First-principles data

Calculations on tetragonal ordered HgSn0.5Ge0.5As2 (I-4) (at the lattice parameters of Cd2SnGeAs4) with DFT (LDA) yield a computed band gap of 0.00 eV.
With SCAN+rVV10, we obtain for monoclinic ScSbO4 (C2/m) (remark: doubtful: it includes the strain energy of another functional's geometry) an enthalpy of formation of -2.56 eV per atom.
With DFT (PBEsol), we obtain for spinel V2ZnO4 (remark: not the ground state) a net magnetic moment μ of 0.55 μB/atom.
Calculations on trigonal SnZnSeO6 (P312) with DFT (r2SCAN) yield a CBM effective mass of 0.26 m_e.